Calculated properties

When Pt(MeCp)Me3 adsorbed on fluorinated rutile SnO2(110), with 4.7 terminal F and 4.7 bridging F per nm² (not dissociated, surface concentration 0.78E14 cm-2) is calculated with r²SCAN+rVV10 (remark: the gap nearly closes, so it's sensitive to the cell and method), the nonlocal dispersion component of E_ads is -0.50 eV.